When cubic IrRhCdGa (F-43m) is calculated with optB86b-vdW, the formation energy is -0.19 eV/atom. We ran r2SCAN+rVV10 on tetragonal RbKLi2Se2 (P4mm) and found that its volume is 25.1 Å³/atom. We ran BLYP on tetragonal ScPt2 (I4/mmm) and found that its density of states within about 0.2 eV of the Fermi level is 0.696 states/eV per atom and its mean Fermi velocity is 3.223 10⁵ m/s. When orthorhombic SiHF3 (Cmc2_1) (under 1.5 GPa) is calculated with SevenNet-0+D3(BJ) (machine-learned potential), the lowest optical phonon at the zone centre (negative if imaginary) is 29.61 cm⁻¹.